DFT results

We ran vdW-DF3-opt1 on delafossite ScCuO2 [R-3m, no. 166] (remark: without LO-TO splitting) and found that its highest optical phonon frequency at Γ is 695 1/cm.
When Cd3GeN [Pm-3m, no. 221] (on the lattice of Mg3GeN) is calculated with PBEsol (remark: without LO-TO splitting), the highest optical phonon frequency at Γ is 585 1/cm.
We ran PET-OMat-S (machine-learned potential) on MnSn [P213, no. 198] (remark: without LO-TO splitting) and found that its highest optical phonon frequency at Γ is 214 1/cm.
When ordered Cd0.25Hg0.25Zn0.5Se [P-42m, no. 111] (+1.5% shear strain between [110] and [001]) is calculated with Stillinger-Weber (force field) (remark: without LO-TO splitting), the highest optical phonon frequency at Γ is 312 1/cm.